amorphous ternary oxide containing indium and gallium in a mole ratio of 3 to 1, O atom (bonded to 2 In and 1 Ga; 3.93 Å from the defect) at interstitial H (charge -1; as a hydroxyl; nearest metals In at 2.4 Å, In at 2.5 Å, In at 2.6 Å, Ga at 2.9 Å and In at 2.9 Å) by LAK on r2SCAN geometries (remark: such values missed their lab check; a learned potential made the glass; it may ionize in a larger cell; metals trap two of the electrons, and in HSE06 such forms are almost never as stable as charge +1; the sign means little, as η is near 1) -> quadrupole coupling C_Q of ¹⁷O -2.98 MHz
low-density a-InGaZnO4 model with ρ = 4.75 g·cm⁻³, O atom (bonded to 2 In and 1 Ga; 3.97 Å from the defect) at interstitial H (charge -1; as a hydroxyl; nearest metals Zn at 2.4 Å, In at 2.7 Å, Ga at 3.0 Å, Zn at 3.4 Å and Zn at 4.0 Å) by HSE06 on r2SCAN geometries (remark: such values missed their lab check; a learned potential made the glass; metals trap two of the electrons, and in HSE06 such forms are almost never as stable as charge +1; includes a lasting rearrangement of the glass) -> quadrupole coupling C_Q of ¹⁷O 4.05 MHz
In-Ga-Zn oxide (amorphous, 1:1:4 metal atomic ratio), O atom (bonded to 1 In, 1 Ga and 2 Zn; 2.97 Å from the defect) at an O vacancy holding one H (charge +1; as H on metal; the missing O was bonded to 1 In and 2 Zn; nearest metals Zn at 1.8 Å, In at 2.0 Å, Zn at 3.0 Å, Zn at 3.1 Å and Ga at 3.1 Å) by HSE06 on r2SCAN geometries (remark: such values missed their lab check; a learned potential made the glass; the sign means little, as η is near 1) -> quadrupole coupling C_Q of ¹⁷O 1.85 MHz
amorphous ternary oxide containing gallium and zinc in a mole ratio of 5 to 1, O atom (bonded to 3 Ga; 3.26 Å from the defect) at interstitial H (charge -1; as a hydroxyl; nearest metals Ga at 2.5 Å, Ga at 2.6 Å, Ga at 2.6 Å, Ga at 2.7 Å and Ga at 2.8 Å) by DFT-r2SCAN (remark: such values missed their lab check; a learned potential made the glass; metals trap two of the electrons, and in HSE06 such forms are almost never as stable as charge +1) -> quadrupole coupling C_Q of ¹⁷O 4.52 MHz, field-gradient asymmetry η 0.39